Calculated properties

## CsRbK₂BeAs₂ [R3m]
PBEsol results
mean atomic volume: 36.8 Å³/atom

## Ir₂CuNi [I-4m2]
r²SCAN+rVV10 results
mean atomic volume: 12.5 Å³/atom

## AuAgCu₂ [P4/mmm]
PET-OMAD-S (machine-learned potential) results
mean atomic volume: 14.1 Å³/atom

## Ga3SbN3As [P3m1]
BLYP results
mean atomic volume: 16.3 Å³/atom